Calculated properties

[r2SCAN+rVV10] I41md TaAs(001) on Fm-3m Au(111): W_sep = 1.71 J m⁻², minimum interfacial distance = 2.70 Å, CPD = -0.860 eV
[r2SCAN+rVV10] tetragonal Ta5Ge3(110)/trigonal GaAsO4(01-12) interface (remark: this method failed a lab check: work of separation): W_sep = 3.41 J m⁻²
[r2SCAN+rVV10] NaCl-type NaI(100)/monoclinic CaTiSiO5(100) interface: W_sep = 0.368 J m⁻², minimum interfacial distance = 2.30 Å, interface dipole potential step ΔV = 0.304 eV
[r2SCAN+rVV10] cubic MgAu(100)/triclinic HfZrO4(001) [baddeleyite (001)] interface (remark: this method failed a lab check: work of separation): W_sep = 1.34 J m⁻²
[r2SCAN+rVV10] cubic RuS2(100)/cubic NaCl(100) interface: W_sep = 0.628 J m⁻², minimum interfacial distance = 2.68 Å, interface dipole potential step ΔV = 1.44 eV
[r2SCAN+rVV10] body-centered cubic Na(100)/tetragonal ZrAl3(001) interface: W_sep = 1.03 J m⁻², minimum interfacial distance = 2.98 Å, CPD = -1.57 eV
[r2SCAN+rVV10] hexagonal Cd(0001)/monoclinic HfZrO4(102) [ferroelectric hafnia (210)] interface (remark: this method failed a lab check: work of separation): W_sep = 0.716 J m⁻²
[r2SCAN+rVV10] rhombohedral AlF3(10-14)/orthorhombic Sc2Te3(001) interface: W_sep = 0.831 J m⁻², minimum interfacial distance = 2.13 Å, interface dipole potential step ΔV = 1.25 eV
[r2SCAN+rVV10] Fm-3m VN(100) on Fm-3m Al(100): W_sep = 1.76 J m⁻², minimum interfacial distance = 1.98 Å, CPD = -0.610 eV
[r2SCAN+rVV10] cubic ZrRu(100)/tetragonal Zr3GeO8(001) interface (remark: this method failed a lab check: work of separation): W_sep = 2.43 J m⁻²
[r2SCAN+rVV10] F-43m TiPtSn(110) on I-42d CuGaSe2(110): W_sep = 1.63 J m⁻², minimum interfacial distance = 2.54 Å, interface dipole potential step ΔV = -0.475 eV
[r2SCAN+rVV10] R-3m Bi(0001) on P6/mmm CoSn(0001): W_sep = 1.74 J m⁻², minimum interfacial distance = 2.53 Å, CPD = -0.617 eV
[r2SCAN+rVV10] F-43m InSb(110) on P4mm PbTiO3(100): W_sep = 0.419 J m⁻², minimum interfacial distance = 2.13 Å, interface dipole potential step ΔV = 0.0497 eV
[r2SCAN+rVV10] face-centered cubic Rh(111)/rhombohedral RhF3(01-12) interface (remark: this method failed a lab check: work of separation): W_sep = 1.51 J m⁻²
[r2SCAN+rVV10] orthorhombic YGe3(010)/cubic GaAs(110) interface (remark: this method failed a lab check: work of separation): W_sep = 1.67 J m⁻²
[r2SCAN+rVV10] cubic HfB12(110)/orthorhombic Y3TaO7(100) interface, lattice match 2 (remark: this method failed a lab check: work of separation): W_sep = 2.09 J m⁻²